First-principles data

| Compound | Symmetry | Theory | Remark | Net magnetic moment [μB/atom] |
|---|---|---|---|---|
| ZrSiO | Cmcm, orthorhombic | DFT (r2SCAN) | - | 0.0 |
| CsRh₄Ge₃ | R3̄m, rhombohedral | r2SCAN+rVV10 | - | 0.0 |
| SrCu₂GeSe₄ | P3₁21, trigonal | r2SCAN+rVV10 | - | 0.0 |
| Ca₆As₂Se₃ | C2/m, monoclinic | DFT (r2SCAN) | - | 0.0 |
| Sc₂HfO₅ | C2/c, monoclinic | DFT (r2SCAN) | - | 0.0 |
| In₄Al₂O₉ | Cmcm, orthorhombic | DFT (r2SCAN) | - | 0.0 |
| ThCu2In | Fm-3m | DFT (r2SCAN) | - | 0.0 |
| Sr₂Ir₃O₈ | C2/m, monoclinic | r2SCAN+rVV10 | - | 0.0 |
| Zr₃TeO₈ | P1, triclinic | DFT (r2SCAN) | - | 0.0 |
| Sc₁₀V₁₀C₁₉ | R3̄m, rhombohedral | DFT (r2SCAN) | - | 0.0 |
| Tm15Co20Ni13 | F-43m | DFT (r2SCAN) | 4f moments left out | 0.5 |
| Ba2(SO4)2·H2O | P21 | DFT (r2SCAN) | - | 0.0 |